Ti<sub>2</sub>Ga<sub>2</sub>O<sub>7</sub>(010) surface (space group P2<sub>1</sub>/c), 14.7 Å film by DFT (PBEsol) -> surface energy σ 1.02 J m-2
In<sub>3</sub>Rh<sub>2</sub>(0001) surface (space group P-3m1), 16.4 Å film by r2SCAN meta-GGA -> surface energy σ 1.02 J m-2
Ti2Al (space group Pnma), (001) surface, 12.6 Å film by HSEsol (remark: doubtful: it includes the strain energy of another functional's geometry) -> surface energy σ 2.20 J m-2
Al<sub>5</sub>Ni<sub>4</sub>Ru(100) surface (space group C2/m), 5.9 Å film by r2SCAN+rVV10 (remark: doubtful: it includes the strain energy of another functional's geometry) -> surface energy σ 2.36 J m-2
RhLiRb<sub>2</sub>H<sub>6</sub>(11-20) surface (space group P-3m1), 5.9 Å film by HISS (remark: doubtful: it includes the strain energy of another functional's geometry) -> surface energy σ 0.30 J m-2
SnCuCa(100) surface (space group P4/nmm), 11.1 Å film by r2SCAN+D3(BJ)-ATM -> surface energy σ 1.00 J m-2
hafnia (HfO<sub>2</sub>) (space group Pca2<sub>1</sub>), (110) face, 3.6 Å film by HSE06 hybrid DFT -> surface energy σ 1.22 J m-2
Pt<sub>2</sub>RuSc<sub>3</sub>(110) surface (space group P4/mmm), 9.3 Å film by HSEsol (remark: doubtful: it includes the strain energy of another functional's geometry) -> surface energy σ 1.80 J m-2
WPt5 (space group R32), (10-10) surface, 4.2 Å film by r2SCAN meta-GGA -> surface energy σ 2.12 J m-2
InBN<sub>2</sub>(110) surface (space group I-42d), 4.8 Å film by SevenNet-0+D3(BJ) (machine-learned potential) -> surface energy σ 1.02 J m-2
Ni<sub>3</sub>PdCo<sub>3</sub>(100) surface (space group I4mm), 6.3 Å film by r2SCAN meta-GGA -> surface energy σ 2.29 J m-2
Sn<sub>3</sub>Cu<sub>2</sub>(0001) surface (space group P6<sub>3</sub>/mmc), 12.6 Å film by BEEF-vdW -> surface energy σ 0.59 J m-2
Sn<sub>3</sub>ScMg<sub>2</sub>(010) surface (space group Cmmm), 7.1 Å film by DFT-LDA -> surface energy σ 0.57 J m-2
K2CdSnS4 (space group C2), (100) surface, 7.1 Å film by MACE-MPA-0 (machine-learned potential) -> surface energy σ 0.23 J m-2
Mg4AgGa5 (space group P4/mmm), (101) surface, 6.0 Å film by SevenNet-0 (machine-learned potential) (remark: doubtful: the cells may differ in a second way, such as a distortion that only some of them made, so their differences needn't come from the stated change) -> surface energy σ 0.54 J m-2
Ni<sub>3</sub>PtFe<sub>3</sub>Mn(110) surface (space group P4mm), 5.5 Å film by r2SCAN meta-GGA -> surface energy σ 2.24 J m-2
Ni3CuAl2 (space group Cmmm), (100) surface, 3.5 Å film by DFT (PBEsol) -> surface energy σ 2.26 J m-2
SrLaAuSTe2 (space group Cmcm), (010) surface, 21.6 Å film by DFT-LDA (remark: doubtful: it includes the strain energy of another functional's geometry) -> surface energy σ 0.64 J m-2
In2AlSb3 (space group Pmmn), (100) surface, 10.0 Å film by DFT-LDA (remark: doubtful: it includes the strain energy of another functional's geometry) -> surface energy σ 0.49 J m-2
CaRhBi2 (space group P4/nmm), (100) surface, 9.0 Å film by rev-vdW-DF2 (remark: doubtful: it includes the strain energy of another functional's geometry) -> surface energy σ 0.60 J m-2
ZnNiRhTa(100) surface (space group I-4m2), 7.7 Å film by DFT (PBEsol) -> surface energy σ 2.47 J m-2
Rb2SiF6 (space group Fm-3m), (110) surface, 11.9 Å film by DFT (PBEsol) -> surface energy σ 0.18 J m-2
Sn<sub>6</sub>Cu<sub>5</sub>Co(11-20) surface (space group R-3), 10.6 Å film by r2SCAN meta-GGA -> surface energy σ 1.01 J m-2
Pd<sub>2</sub>Pt<sub>4</sub>Mg<sub>2</sub>B(101) surface (space group I4/mmm), 9.3 Å film by DFT (PBEsol) -> surface energy σ 1.82 J m-2
Nb<sub>2</sub>O<sub>2</sub>F<sub>3</sub>(001) surface (space group C2/c), 5.4 Å film by HSE06 hybrid DFT (remark: doubtful: it includes the strain energy of another functional's geometry) -> surface energy σ 1.11 J m-2
YMg<sub>5</sub>(10-10) surface (space group R32), 6.4 Å film by PET-MAD-S 1.6 (machine-learned potential) -> surface energy σ 0.68 J m-2
ZnAgPd<sub>3</sub>(001) surface (space group C2/m), 21.1 Å film by r2SCAN+SOC (remark: doubtful: it includes the strain energy of another functional's geometry) -> surface energy σ 1.45 J m-2
GaAl2P2Sb (space group Cm), (010) surface, 8.0 Å film by DFT (PBEsol) -> surface energy σ 0.74 J m-2
Ni<sub>4</sub>Sc<sub>5</sub>Mg(101) surface (space group P4/mmm), 12.4 Å film by BEEF-vdW (remark: doubtful: it includes the strain energy of another functional's geometry) -> surface energy σ 1.64 J m-2
YbZnSn (space group P63mc), (10-10) surface, 8.0 Å film by HSE06 hybrid DFT (remark: doubtful: it includes the strain energy of another functional's geometry) -> surface energy σ 1.23 J m-2
Sc2ZnAl3 (space group P63/mmc), (10-10) surface, 4.6 Å film by MACE-MPA-0 (machine-learned potential) -> surface energy σ 1.28 J m-2
Cu3Au-type Pt<sub>3</sub>Mn(311) surface, 5.8 Å film by r2SCAN meta-GGA (remark: doubtful: it includes the strain energy of another functional's geometry) -> surface energy σ 2.12 J m-2